Simulation summary

[r²SCAN+rVV10] HgMn2Te2 [I4/mmm]: mean atomic volume = 29.2 A^3/atom
[HSE] Tl2RaGeTe4 [P2_1/c]: calculated Eg (direct) = 1.71 eV
[r²SCAN] NiPd2Cu [I4/mmm]: mean atomic volume = 13.1 A^3/atom
[r²SCAN] Ba3CrS5 [P6_3/mcm]: formation energy from the elements = -1.86 eV/atom
[r²SCAN] Nb2VMn6 [P1]: mean atomic volume = 14.3 A^3/atom
[r²SCAN+rVV10] Bi2Sn2O5 [P-1]: calculated bandgap = 0.00 eV
[r²SCAN+DMFT at 600 K with a fixed double counting, paramagnetic] Co4RhPt3 [P4/mmm], double counting: fixed, bands: r2scan, kelvin: 600: DMFT spectral gap in the paramagnetic state = 0.0 eV
[r²SCAN+U] CuMoO4 [C2/c]: bulk modulus K = 9 GPa; vs observed: CuMoO4 (α, P-1): bulk modulus 62 GPa (powder, third-order Birch-Murnaghan fit, B0' = 5.1, high-pressure XRD)